Computed values

adsorbate-free Ge(100) with buckled Ge-Ge dimers in a p(2×2) arrangement, surface Ge atom (bonded to 3 Ge, and to Si of the adsorbate; 0.4 Å below the adsorbate-free surface's top heavy atom) beside intact adsorbed Si2Cl6, at a coverage of 0.78/nm²; HSE06 ΔSCF on r²SCAN+rVV10 geometries (remark: its lab check passed, but had no case like this; a 3p hole stands in for the 3d one; at best metastable, as a reacted form is lower); binding energy E_b of the germanium 3d5/2 level with respect to the vacuum level of the surface without adsorbates (calibrated to one measured line) 33.88 eV; Ge 3d5/2 chemical shift referenced to the substrate's own Ge 3d5/2 line 0.06 eV
Si0.5Ge0.5(100)-(2×1), with one Cl on each dimer atom, surface Ge atom (bonded to Cl and Si, and to F and N of the adsorbate; 1.2 Å below the adsorbate-free surface's top heavy atom) beside reacted NF3 (split into FN (on Ge and Si), F (on Si) and F (on Ge)), coverage 0.82 per nm²; r²SCAN ΔSCF on r²SCAN+rVV10 geometries (remark: one random arrangement of the alloy; a 3p hole stands in for the 3d one; other products may be lower); binding energy E_b of the germanium 3d5/2 level with respect to the vacuum level of the surface without adsorbates (calibrated to one measured line) 36.75 eV; Ge 3d5/2 chemical shift referenced to the substrate's own Ge 3d5/2 line 1.76 eV; initial-state contribution to the substrate-referenced germanium 3d5/2 binding-energy shift 1.02 eV; ΔBE_final(Ge 3d5/2) vs. substrate peak 0.74 eV
bare (111)-oriented platinum surface, Ge atom (in GeH; bonded to H, and to 3 Pt of the surface) of reacted GeH4 (split into GeH (on Pt) and 3 × H (on Pt)), at a coverage of 0.94/nm²; r²SCAN ΔSCF on r²SCAN+rVV10 geometries (remark: its lab check passed, but had no case like this; a 3p hole stands in for the 3d one; other products may be lower); Ge 3d5/2 binding energy (referenced to the Fermi level, calibrated to one measured line) 29.41 eV
α-cristobalite SiO2(101) surface with 4.9 single silanol groups per nm², Ge atom (in C10H28GeO2SbSi2; bonded to 2 O and Sb, and to O of the surface) of the adsorbed product of the step O-Ge(OEt)3* + Sb(SiMe3)3 → O-Ge(OEt)2(Sb(SiMe3)2)* + SiMe3(OEt) (earlier: Ge(OEt)4 binds at O-H and loses OEt as EtOH), at a coverage of 0.61/nm²; HSE06 ΔSCF on r²SCAN+rVV10 geometries (remark: its lab check passed, but had no case like this; a 3p hole stands in for the 3d one; the product may have lower forms; less sure, as electrons probably drifted into a level that the hole pulls down); binding energy E_b of the germanium 3d5/2 level with respect to the vacuum level of the surface without adsorbates (calibrated to one measured line) 37.06 eV